Crystal & Symmetry & System & Method & E_vac − E_CBM [eV] \\
\hline
WMo2S6 & Cm & sheet, 1 layer & PBE+D3(BJ) & 4.1 \\